Simulation summary

Compound	Symmetry	System	Theory	Remark	Result
Mg2In3AlO8	R-3m	-	DFT (PBEsol)	-	mean electron effective mass 0.27 m_e
CdSbI	P2_1/m	-	optB88-vdW	without LO-TO splitting	highest zone-center phonon frequency 179 cm-1
Rb2LiIrBr6	P-3m1	-1.2% isotropic strain within the (11-20) plane	rev-vdW-DF2	-	volume 29.2 Å³/atom
ScGaZnO4	R3m	+0.75% isotropic strain within the (0001) plane	r2SCAN meta-GGA	-	volume 11.4 Å³/atom
Sc2ZnGeO6	R3	-	DFT (PBEsol)	without LO-TO splitting	highest zone-center phonon frequency 650 cm-1
CaMg3Se4	Cm	at 1 GPa	evGW0@PBEsol	-	calculated smallest direct gap 3.182 eV
BaLaPd2P2	P-3m1	at 1.5 GPa	PET-MAD-S 1.6 (machine-learned potential)	without LO-TO splitting	highest zone-center phonon frequency 237 cm-1
YCuSe2	C2/m	-	AK13	-	hole mass (harmonic mean over directions) 0.674 m_e
In2GaAl2Sb5	R3m	at 1 GPa	r2SCAN+D3(BJ)-ATM	-	volume 30.6 Å³/atom
Sr2CdP2	Cmc2_1	-	optB88-vdW	-	hole mass (harmonic mean over directions) 0.320 m_e
In2ZnSnN4	Pm	-	r2SCAN meta-GGA	-	formation energy -0.05 eV/atom
NbVW	P-3m1	-	RPA@r2SCAN	-	energy of mixing from V2W and Nb2W in the P-3m1 structure 21.29 meV/atom
K2MgH3F	Immm	-	LMBJ	-	mean electron effective mass 0.69 m_e
Ti3Co2Ga3	P-62m	-	DFT (PBEsol)	-	calculated band gap 0.00 eV
VRuCoSi3	R3m	-2% isotropic strain within the (0001) plane	r2SCAN meta-GGA	-	strain normal to the (0001) plane 1.688 %
Li2Ba2ZrS5	C2/m	-	TASK	-	mean electron effective mass 0.68 m_e